Calculated properties

compound, space group, system, theory, result
potassium acid fluoride (KHF₂), P6₃/mmc, fixed TlHF₂ cell, DFT-r2SCAN, single-crystal elastic constant C33 32.43 GPa; single-crystal elastic constant C44 4.70 GPa; Voigt-Reuss-Hill Poisson ratio ν_VRH 0.254; polycrystalline longitudinal sound velocity 3.445 km s⁻¹; polycrystalline transverse sound velocity 1.979 km s⁻¹; θ_D from elastic constants 243.5 K
Ti2Co5NiAl4, I4/mmm, -, DFT-r2SCAN, single-crystal elastic constant C33 280.1 GPa; single-crystal elastic constant C44 119.9 GPa; Voigt-Reuss-Hill Poisson ratio ν_VRH 0.326; polycrystalline longitudinal sound velocity 6.738 km s⁻¹; polycrystalline transverse sound velocity 3.427 km s⁻¹; θ_D from elastic constants 500.5 K
V₃Ru₄Zn, R3̄m, -, DFT-r2SCAN, single-crystal elastic constant C33 422.1 GPa; single-crystal elastic constant C44 115.5 GPa; Voigt-Reuss-Hill Poisson ratio ν_VRH 0.303; polycrystalline longitudinal sound velocity 6.540 km s⁻¹; polycrystalline transverse sound velocity 3.474 km s⁻¹; θ_D from elastic constants 488.3 K
HfMo₈, I4/mmm, -, DFT-r2SCAN, single-crystal elastic constant C33 451.7 GPa; single-crystal elastic constant C44 96.91 GPa; Voigt-Reuss-Hill Poisson ratio ν_VRH 0.298; polycrystalline longitudinal sound velocity 6.057 km s⁻¹; polycrystalline transverse sound velocity 3.251 km s⁻¹; θ_D from elastic constants 427.7 K
La₆Co₂Pt, P3̄1m, fixed La₆Co₂Ni cell, DFT-PBEsol, single-crystal elastic constant C33 42.70 GPa; single-crystal elastic constant C44 7.87 GPa; Voigt-Reuss-Hill Poisson ratio ν_VRH 0.333
CaH₂Se₂, P3̄m1, -, r2SCAN+rVV10, single-crystal elastic constant C33 22.39 GPa; single-crystal elastic constant C44 10.55 GPa; Voigt-Reuss-Hill Poisson ratio ν_VRH 0.296
AgCuZnSiTe₄, I4̄, -, DFT-r2SCAN, single-crystal elastic constant C33 70.60 GPa; single-crystal elastic constant C44 29.45 GPa; Voigt-Reuss-Hill Poisson ratio ν_VRH 0.317; polycrystalline longitudinal sound velocity 3.755 km s⁻¹; polycrystalline transverse sound velocity 1.944 km s⁻¹; θ_D from elastic constants 213.2 K
ZrSe, P6̄2m, -, DFT-PBEsol, single-crystal elastic constant C33 192.6 GPa; single-crystal elastic constant C44 66.42 GPa; Voigt-Reuss-Hill Poisson ratio ν_VRH 0.336; polycrystalline longitudinal sound velocity 5.010 km s⁻¹; polycrystalline transverse sound velocity 2.489 km s⁻¹; θ_D from elastic constants 296.8 K
Sc₄Ag₂AuAl, R3̄m, -, DFT-HSE06, single-crystal elastic constant C33 178.0 GPa; single-crystal elastic constant C44 37.48 GPa; Voigt-Reuss-Hill Poisson ratio ν_VRH 0.304; polycrystalline longitudinal sound velocity 4.741 km s⁻¹; polycrystalline transverse sound velocity 2.515 km s⁻¹; θ_D from elastic constants 308.8 K
Zr₆CBi, R3̄, -, DFT-r2SCAN, single-crystal elastic constant C33 187.1 GPa; single-crystal elastic constant C44 53.81 GPa; Voigt-Reuss-Hill Poisson ratio ν_VRH 0.280; polycrystalline longitudinal sound velocity 4.968 km s⁻¹; polycrystalline transverse sound velocity 2.748 km s⁻¹; θ_D from elastic constants 328.2 K
Mg2GeTe4, I-42m, on the lattice of Mg2SiTe4, DFT-HSE06, single-crystal elastic constant C33 27.64 GPa; single-crystal elastic constant C44 16.34 GPa; Voigt-Reuss-Hill Poisson ratio ν_VRH 0.326; polycrystalline longitudinal sound velocity 2.932 km s⁻¹; polycrystalline transverse sound velocity 1.491 km s⁻¹; θ_D from elastic constants 152.7 K
NaScAg₂Cl₆, R3, at p = 6 GPa, DFT-PBEsol, single-crystal elastic constant C33 60.57 GPa; single-crystal elastic constant C44 12.52 GPa; Voigt-Reuss-Hill Poisson ratio ν_VRH 0.438; polycrystalline longitudinal sound velocity 4.254 km s⁻¹; polycrystalline transverse sound velocity 1.411 km s⁻¹; θ_D from elastic constants 174.9 K
BaSrPBr, R3m, -, DFT-r2SCAN, single-crystal elastic constant C33 44.75 GPa; single-crystal elastic constant C44 18.37 GPa; Voigt-Reuss-Hill Poisson ratio ν_VRH 0.252; polycrystalline longitudinal sound velocity 3.709 km s⁻¹; polycrystalline transverse sound velocity 2.135 km s⁻¹; θ_D from elastic constants 216.4 K
HfZn₃Ga₃, R3̄m, -, DFT-HSE06, single-crystal elastic constant C33 151.3 GPa; single-crystal elastic constant C44 37.13 GPa; Voigt-Reuss-Hill Poisson ratio ν_VRH 0.246; polycrystalline longitudinal sound velocity 4.409 km s⁻¹; polycrystalline transverse sound velocity 2.558 km s⁻¹; θ_D from elastic constants 321.1 K
PdAgSn₄, P4/mmm, -, DFT-r2SCAN, single-crystal elastic constant C33 88.48 GPa; single-crystal elastic constant C44 9.50 GPa; Voigt-Reuss-Hill Poisson ratio ν_VRH 0.419; polycrystalline longitudinal sound velocity 3.387 km s⁻¹; polycrystalline transverse sound velocity 1.265 km s⁻¹; θ_D from elastic constants 148.1 K
W₂RuPd₂Si₄, P3m1, fixed W₂RuNi₂Si₄ cell, DFT-PBEsol, single-crystal elastic constant C33 379.7 GPa; single-crystal elastic constant C44 56.75 GPa; Voigt-Reuss-Hill Poisson ratio ν_VRH 0.413; polycrystalline longitudinal sound velocity 6.023 km s⁻¹; polycrystalline transverse sound velocity 2.318 km s⁻¹; θ_D from elastic constants 320.3 K
Ba₄Ga, I4/m, -, DFT-r2SCAN, single-crystal elastic constant C33 31.36 GPa; single-crystal elastic constant C44 7.81 GPa; Voigt-Reuss-Hill Poisson ratio ν_VRH 0.269; polycrystalline longitudinal sound velocity 2.219 km s⁻¹; polycrystalline transverse sound velocity 1.247 km s⁻¹; θ_D from elastic constants 111.2 K
IrAgNi₂Al₄, I4mm, -, DFT-r2SCAN, single-crystal elastic constant C33 199.6 GPa; single-crystal elastic constant C44 103.3 GPa; Voigt-Reuss-Hill Poisson ratio ν_VRH 0.345; polycrystalline longitudinal sound velocity 5.458 km s⁻¹; polycrystalline transverse sound velocity 2.658 km s⁻¹; θ_D from elastic constants 374.9 K
HfMn₂As₂, I4/mmm, -, DFT-PBEsol, single-crystal elastic constant C33 287.8 GPa; single-crystal elastic constant C44 58.45 GPa; Voigt-Reuss-Hill Poisson ratio ν_VRH 0.354; polycrystalline longitudinal sound velocity 5.112 km s⁻¹; polycrystalline transverse sound velocity 2.429 km s⁻¹; θ_D from elastic constants 333.3 K
Ti₂Cu₂WRu₃, P4mm, -, DFT-HSE06, single-crystal elastic constant C33 353.5 GPa; single-crystal elastic constant C44 111.5 GPa; Voigt-Reuss-Hill Poisson ratio ν_VRH 0.284; polycrystalline longitudinal sound velocity 5.824 km s⁻¹; polycrystalline transverse sound velocity 3.199 km s⁻¹; θ_D from elastic constants 441.5 K
ScCu3P2, P-3m1, on the lattice of YCu3P2, DFT-HSE06, single-crystal elastic constant C33 97.49 GPa; single-crystal elastic constant C44 28.53 GPa; Voigt-Reuss-Hill Poisson ratio ν_VRH 0.347; polycrystalline longitudinal sound velocity 4.732 km s⁻¹; polycrystalline transverse sound velocity 2.290 km s⁻¹; θ_D from elastic constants 310.1 K
In2GaBN4, I-42m, -, DFT-r2SCAN, single-crystal elastic constant C33 305.5 GPa; single-crystal elastic constant C44 120.5 GPa; Voigt-Reuss-Hill Poisson ratio ν_VRH 0.281; polycrystalline longitudinal sound velocity 6.988 km s⁻¹; polycrystalline transverse sound velocity 3.856 km s⁻¹; θ_D from elastic constants 566.0 K
HfSeHBr, R3m, -, rev-vdW-DF2, single-crystal elastic constant C33 42.11 GPa; single-crystal elastic constant C44 9.37 GPa; Voigt-Reuss-Hill Poisson ratio ν_VRH 0.245; harmonic mean of the directional hole effective masses 0.692 mₑ
K₅PdAgO₂, P4/mmm, -, GAM, single-crystal elastic constant C33 52.83 GPa; single-crystal elastic constant C44 7.70 GPa; Voigt-Reuss-Hill Poisson ratio ν_VRH 0.260; polycrystalline longitudinal sound velocity 3.610 km s⁻¹; polycrystalline transverse sound velocity 2.055 km s⁻¹; θ_D from elastic constants 216.1 K